DFT results

crystal; system; theory; remark; reaction energy (each species adsorbed separately) [eV]
reaction Ir(EtCp)(chd)* → Ir(cyclo[C(CH2CH2)CHCHCHCH])(chd)* + H* on Ir(100); chd: 1,3-cyclohexadiene; RPBE//rev-vdW-DF2; "this method puts whole depositions too far uphill; an adsorbed state has a lower form, perhaps behind a barrier; an adsorbate's ring lies on the surface, and has nearly left its metal"; -2.42
elementary step CHOH* + * → HCO* + H* on NiAl(100) with Al termination; -; optB88-vdW//rev-vdW-DF2; not checked against measurements; -1.61